Relaxed structures from a DFT study of Ba on Zr's site in ZrO2 (P21/c)

They can include metastable forms, forms that only their symmetry keeps from distorting, and reference structures, such as a clean host or a free molecule. Many lattices were held, and may come from another functional. Learned potentials proposed many of the starting structures, and made any amorphous part.

A supercell with the defect (1 Ba, 96 O and 47 Zr atoms, charge -1, net moment 1 μB), relaxed in HSE06:
144
Lattice="-4.2917 -10.4497 -5.2508 4.2917 -10.4497 5.2508 -11.1685 5.2249 5.2802" pbc="T T T"
Zr -3.352 -10.232 -3.71
O -4.965 -9.129 -2.681
O -4.515 -11.803 -2.45
O -4.492 -6.601 -2.498
O -2.633 -14.805 -1.81
O -7.778 -9.556 -1.83
O -2.605 -9.554 -1.836
O -2.677 -4.443 -1.802
Zr -6.057 -10.676 -1.512
Zr -6.062 -5.458 -1.526
Zr -3.829 -13.284 -1.093
Zr -8.966 -8.054 -1.084
Zr -3.828 -8.081 -1.083
O -2.036 -17.458 -0.81
O -7.258 -12.177 -0.803
O -2.139 -12.163 -0.794
O -7.245 -6.965 -0.799
O -2.103 -6.961 -0.797
O -12.4 -6.945 -0.782
O -2.111 -2.065 -0.758
O -0.214 -9.186 -0.192
O -5.399 -14.397 -0.111
O -0.24 -14.374 -0.138
O -10.527 -9.18 -0.1
O -5.39 -9.195 -0.09
O -10.487 -3.957 -0.11
O -5.431 -3.984 -0.099
O -0.216 -3.993 -0.106
O -0.007 -19.396 0.119
O -10.066 -6.495 0.137
O -4.922 -6.515 0.115
O -4.935 -11.724 0.151
O -3.07 -13.961 0.812
O -8.204 -8.718 0.819
O -3.054 -8.743 0.798
O -13.179 -3.581 0.81
O -8.207 -3.466 0.844
O -3.128 -3.541 0.901
Zr -1.352 -12.875 1.097
Zr -6.503 -12.844 1.11
Zr -11.637 -7.628 1.103
Zr -6.488 -7.629 1.111
Zr -1.368 -7.568 1.066
Zr -11.6 -2.398 1.133
Zr -6.49 -2.38 1.121
Zr -1.354 -2.441 1.109
Zr -1.261 -18.058 1.151
Zr 0.863 -10.281 1.329
Zr 0.934 -15.442 1.52
Zr -9.392 -10.234 1.549
Zr -9.38 -5.01 1.538
Zr -4.293 -5.025 1.538
Zr 0.931 -4.998 1.517
Zr -4.243 0.222 1.537
Zr -4.255 -15.427 1.574
Zr -4.235 -10.251 1.555
O -2.551 -16.57 1.827
O -7.672 -11.332 1.839
O -7.648 -6.084 1.802
O -2.549 -6.116 1.835
O -7.676 -0.857 1.835
O -2.519 -0.877 1.797
O -2.558 -11.385 1.854
O -12.811 -6.138 1.864
O -0.89 -9.218 2.345
O -0.684 -14.389 2.488
O -5.807 -14.312 2.527
O -10.96 -9.091 2.529
O -5.803 -9.109 2.528
O -10.923 -3.881 2.52
O -5.828 -3.874 2.524
O -0.662 -3.913 2.516
O -5.815 1.354 2.53
O -0.221 -11.867 2.702
O -10.476 -6.568 2.747
O -5.349 -6.588 2.745
O -5.35 -17.018 2.774
O -5.351 -11.786 2.772
O -10.477 -11.702 2.792
O -0.234 -6.599 2.762
O -10.485 -1.338 2.78
O -5.353 -1.33 2.751
O 0.923 -9.495 3.259
O -8.626 -9.57 3.433
O -8.65 0.918 3.444
O -8.602 -14.777 3.452
O -3.485 -14.785 3.455
O -3.478 -9.58 3.458
O -8.636 -4.361 3.467
O -3.524 -4.368 3.464
Zr -1.728 -10.687 3.735
Zr -6.894 -10.647 3.745
Zr -12.076 -5.467 3.713
Zr -6.91 -5.451 3.74
Zr -1.814 -5.418 3.73
Zr -12.072 -0.216 3.746
Zr -6.939 -0.193 3.731
Zr -6.919 -15.886 3.755
Zr -12.042 -10.64 3.758
Ba 3.128 -10.421 3.829
Zr -4.665 -13.26 4.177
Zr 0.458 -13.339 4.174
Zr -9.744 -13.24 4.188
Zr -9.804 -8.064 4.151
Zr -4.668 -8.059 4.162
Zr -9.805 -2.828 4.161
Zr -4.689 -2.832 4.168
Zr -9.883 2.456 4.17
Zr 0.429 -7.855 4.318
O -8.059 -7.016 4.377
O -8.102 -1.713 4.448
O -2.937 -12.175 4.471
O -8.067 -12.143 4.483
O -2.946 -6.964 4.462
O -6.251 -3.952 5.131
O -6.233 -9.175 5.156
O -1.103 -9.138 5.173
O -10.993 -6.528 5.317
O -5.77 -6.474 5.34
O -5.748 -11.704 5.393
O -0.614 -11.707 5.37
O -10.923 -11.636 5.404
O -0.667 -6.445 5.42
O -10.935 -1.28 5.404
O -5.776 -1.261 5.382
O -10.855 3.873 5.544
O 1.323 -8.777 6.013
O -3.906 -3.497 6.048
O -9.061 -8.744 6.055
O -3.934 -8.701 6.083
O -9.063 -3.483 6.09
O -9.04 1.695 6.073
Zr -7.339 -7.586 6.362
Zr -2.241 -7.615 6.396
Zr -7.332 -2.361 6.362
Zr -5.12 -10.209 6.814
O -8.645 -6.129 6.812
Zr -5.121 -5.002 6.807
O -8.53 -11.361 7.103
O -3.361 -6.074 7.086
O -8.532 -0.885 7.112
O -6.496 -3.692 7.715
O -6.721 -9.124 7.791
O -6.12 -6.626 7.906
